Computed values

Formula, Case, Functional, Remark, ⁷¹Ga quadrupolar coupling constant C_Q [MHz], η (EFG)
InGaZnO4 quenched into the amorphous state at 270 K ps⁻¹, "Ga atom (bonded to 4 O; 2.51 Å from the defect) at an O vacancy (charge +2; the missing O was bonded to 1 In, 1 Ga and 1 Zn; nearest metals In at 1.9 Å, Zn at 2.0 Å, Ga at 2.5 Å, Ga at 3.1 Å and Ga at 3.3 Å)", r²SCAN, such values missed their lab check; a learned potential made the glass, 20.7, 0.40